Simulation summary

When one Na atom on free-standing monolayer 1H-WS2 with a vacancy of one W and all its six S neighbours is calculated with rev-vdW-DF2 on r²SCAN+rVV10 geometries (remark: the same calculation in r2SCAN+rVV10 missed its lab check; the empty opening is metastable), the binding energy (at its deepest site, against the free atom, positive if bound) is 2.95 eV and the energy relative to an adatom on the pristine sheet (at its deepest site) is -2.19 eV.

We ran r2SCAN meta-GGA on Te-alloyed polar Pca2₁ Hf0.5Zr0.5O2 with Te on 12.5% of cation sites (zero pressure, single Hf14Zr14Te4O64 SQS realization, uniform (no nucleation or domain walls) switching through the tetragonal phase) (remark: the same calculation in r2SCAN+rVV10 missed its lab check; the tetragonal structure is distorted; real films switch at far lower fields) and found that its intrinsic coercive field from the path's steepest slope (forward) is 20.7 MV/cm and its intrinsic coercive field from the path's steepest slope (backward) is 39.1 MV/cm.